Simulation summary

With MS1, we obtain for IN$_3$Rb$_2$(100) surface (space group No. 127) (15.5 Å thin film) an ionization potential of 5.29 eV. Calculations on Ag$_2$Na$_2$Se$_4$Th(001) surface (space group No. 12) (6.9 Å thin film) with r2SCAN yield an ionization potential of 3.94 eV. With r²SCAN+rVV10, we obtain for the (001) surface of Tl2CO3 (space group C2/m) (19.2 Å film) an ionization potential of 5.79 eV. With HSE06+D3, we obtain for a sheet of ZnPSeS2 (space group C2/m) (1 layer) an ionization potential of 6.49 eV. With PBEsol, we obtain for γ-NOTa(001) surface (12.8 Å thin film) an ionization potential of 6.10 eV. With PBEsol, we obtain for Cu$_2$GeHgSe$_2$Te$_2$(110) surface (space group No. 42) (8.9 Å thin film) an ionization potential of 4.77 eV. With r2SCAN, we obtain for ordered InAs$_{0.5}$Sb$_{0.5}$(110) surface (space group No. 26) (11.6 Å thin film) an ionization potential of 4.90 eV. Calculations on ordered Ba$_{0.5}$Ca$_{0.5}$AuAs(11-20) surface (space group No. 164) (8.9 Å thin film) with HSEsol+SOC yield an ionization potential of 3.49 eV. Calculations on ordered Sc$_{0.2}$In$_{0.6}$Al$_{0.2}$N(100) surface (space group No. 44) (5.1 Å thin film) with HSE06 (remark: doubtful: the cell's symmetry or starting geometry may have kept it from a lower structure) yield an ionization potential of 4.65 eV. Calculations on cadmium metastannate(010) surface (space group No. 11) (9.8 Å thin film) with HSE06 yield an ionization potential of 6.84 eV. Calculations on the (010) surface of CsRbTlBi (space group Imm2) (15.7 Å film) with HISS yield an ionization potential of 2.36 eV. With HSE06, we obtain for BiTe$_4$Tl$_5$(010) surface (space group No. 12) (9.0 Å thin film) an ionization potential of 4.56 eV. Calculations on SiTe$_4$Tl$_2$Zn(100) surface (space group No. 121) (16.7 Å thin film) with vdW-DF2 yield an ionization potential of 5.66 eV. With r2SCAN, we obtain for a sheet of TiS2 (space group P63mc) (2 layers) an ionization potential of 6.03 eV. With HISS, we obtain for ordered Cd$_{0.5}$Zn$_{0.5}$O(100) surface (space group No. 33) (14.7 Å thin film) an ionization potential of 6.77 eV. Calculations on an isolated sheet of Hf$_2$S$_9$SeSn$_3$ (space group No. 8) (number of layers: 1) with rev-vdW-DF2 yield an ionization potential of 6.43 eV.